Computed values

[r2SCAN+rVV10] pristine RuAl (110) facet, surface Ru atom (bonded to 6 Al and 4 Ru, and to Al of the adsorbate; level with the adsorbate-free surface's top heavy atom) beside reacted AlMeCl2 (split into CH3AlCl (on Ru) and Cl (on Al and Ru)), surface coverage 1.00 nm⁻² (remark: other products may be lower): length of the shortest ruthenium–aluminum bond = 2.55 angstrom, longest Ru–Al bond length = 2.61 angstrom, length of the shortest ruthenium–ruthenium bond = 2.80 angstrom, largest bond length d(Ru–Ru) = 3.14 angstrom, Ru–Al bond length to the adsorbate = 2.44 angstrom